La2IrRh3Ga4 (No. 21), substitutional Y on the La site (Y_La), 1 out of 6 / r²SCAN / cell length a 6.074 Å / b-axis length 6.082 Å / c-axis length 10.08 Å / ⟨d_NN⟩ (dopant site, 18-fold coordination) 3.336 Å / change in cell volume per atom -1.022 %
Au3SnSb2 (No. 69) / r²SCAN / cell length a 5.677 Å / b-axis length 5.683 Å / c-axis length 17.28 Å / crystal density 11.36 g cm⁻³ / average nearest-neighbor distance 2.799 Å / mean Sb–neighbor distance (6 nearest neighbors) 2.850 Å
Ag5In (No. 155) / r²SCAN / cell length a 5.092 Å / c-axis length 14.42 Å / crystal density 10.07 g cm⁻³ / average nearest-neighbor distance 2.936 Å / mean Ag–neighbor distance (12 nearest neighbors) 2.941 Å
HfNb7C6Si2 (P3m1), P substituting for C (site 2 of 6), 4.17% P / r²SCAN / cell length a 3.212 Å / c-axis length 23.12 Å / ⟨d_NN⟩ (dopant site, 6-fold coordination) 2.436 Å / change in cell volume per atom 1.353 %